DFT results

formula, space group, system, functional, magnetic moment [μ_B/atom]
MnCu7Sb4, #38, -1% uniaxial strain along [001], PBE, 0.27
Ba2FeNbO6, P4/mmm, +1.6% biaxial strain in the (110) plane, PBEsol, 0.41
MgCoAu, #38, at 5 GPa, PBEsol, 0.47
Co6IrNi, #187, -, r2SCAN, 1.52
Sr2CoGa3, #194, -, PBE, 0.11
hexagonal AgNiO2, #194, -, RPBE, 0.25
CdFeTe2, P-4m2, -, PBE, 0.00
NaCoP2O7, C2, -, r2SCAN, 0.00